Simulation summary

silicon (100) surface in the 2×1 reconstruction with one hydrogen atom at each end of every dimer, etch step (*Si)2(*SiH)SiI + HI(g) → (*Si)(*SiH)SiI2 + *SiH (HI breaking the Si-Si back bond), lateral cell size: 1.18 nm² by HSE06-D3(BJ)//r²SCAN+rVV10 (remark: its k-points omit Γ, so the gap may be too wide) => calculated E_g of the thin slab before reaction, surface states included 2.11 eV, E_HOMO (slab, before reaction, vs. vacuum) -5.70 eV, slab LUMO energy vs. vacuum before the reaction step -3.59 eV, calculated band gap of the thin slab at the transition state, including surface states 1.91 eV, calculated E_g of the thin slab with adsorbed products, surface states included 1.70 eV